Computed values

Task: estimate the HSE06 hybrid DFT result for a copper interstitial adjacent to a substitutional nitrogen impurity at the oxygen site in monoclinic HfO2 (space group P21/c) (charge -1, spin 1/2, on the O site with 4 Hf at a mean 2.20 Å, about C1 symmetry, nucleus: Hf with 7 O at 2.09 to 2.24 Å and 1 Cu at 2.72 Å, 2.72 Å from the atom with the most spin) (remark: hardly checked against measurements for such a metal; this charge is never the stable one; the orbital term is left out, and may be large; the isotropic part lacks core polarization).
Answer: isotropic component of the ¹⁷⁷Hf hyperfine tensor -3.71 MHz and ¹⁷⁷Hf anisotropic hyperfine parameter b (A∥ = a + 2b) 3.77 MHz